DFT results

According to r2SCAN meta-GGA, Mn4PtPd2Ni3 [P4mm] has a polycrystalline transverse sound velocity of 2.584 km/s and a Debye temperature Θ$_{D}$ from the average sound velocity of 361.9 K.

At the r2SCAN+D3(BJ) level, cubic niobium(IV) selenide [Pa$\bar{3}$] shows a polycrystalline transverse sound velocity of 2.319 km/s and a Debye temperature Θ$_{D}$ from the average sound velocity of 279.5 K. Experiment gives NbSe2 (P63/mmc) a Debye temperature of 210 K.

According to PET-OMat-S (machine-learned potential), cubic RhCoAl$_{2}$ [Pm$\bar{3}$m] has a polycrystalline transverse sound velocity of 3.622 km/s and a Debye temperature Θ$_{D}$ from the average sound velocity of 516.4 K.

According to DFT (PBEsol), orthorhombic AuAg$_{2}$ [Immm] has a polycrystalline transverse sound velocity of 1.608 km/s and a Debye temperature Θ$_{D}$ from the average sound velocity of 211.5 K.

According to DFT (PBEsol), trigonal CoAgAl [P3m1] has a polycrystalline transverse sound velocity of 2.477 km/s and a Debye temperature Θ$_{D}$ from the average sound velocity of 342.1 K.

According to MACE-MPA-0 (machine-learned potential), orthorhombic ordered Cs$_{2}$PdTe$_{1.5}$Se$_{0.5}$ [Cmc2$_{1}$] (ordered Cm structure with 50% unlike-atom pairs) has a polycrystalline transverse sound velocity of 1.073 km/s and a Debye temperature Θ$_{D}$ from the average sound velocity of 106.7 K.

According to MACE-MPA-0 (machine-learned potential), trigonal Ni$_{2}$Au$_{3}$CuSn$_{6}$ [P$\bar{3}$1c] has a polycrystalline transverse sound velocity of 1.731 km/s and a Debye temperature Θ$_{D}$ from the average sound velocity of 210.7 K.

According to PET-OMat-S (machine-learned potential), tetragonal HgSnBi$_{2}$ [P4$_{2}$/mmc] (remark: doubtful: it relaxed to a cell whose proportions differ from the given one's by over 8%) has a polycrystalline transverse sound velocity of 0.705 km/s and a Debye temperature Θ$_{D}$ from the average sound velocity of 77.28 K.